{"compound": "tetragonal NbCu₂NdBa₂O₈", "space_group": "P4/mmm", "method": "r²SCAN+U", "total magnetization excluding 4f moments [μB per formula unit]": 0.00}
{"compound": "orthorhombic samarium cobalt antimonide SmCoSb₃", "space_group": "Pbcm", "method": "DFT (r2SCAN)", "total magnetization excluding 4f moments [μB per formula unit]": 0.00}